Computed values

At the r2SCAN meta-GGA level, TiSe₂O₆ (space group P3̄) shows an E_f of -1.59 eV atom⁻¹.
At the HSE06 hybrid DFT level, MgPb₂O₅ (space group Cmcm) shows an E_f of -1.24 eV atom⁻¹.